{"formula": "Cs2Hg2Br2ICl3", "sg": "Pm, monoclinic", "xc": "PBEsol+D3", "remark": "doubtful: it includes the strain energy of another functional's geometry", "ΔE_mix vs. P21/m CsHgBrI2 and P21/m CsHgBrCl2 [meV atom⁻¹]": -10.72}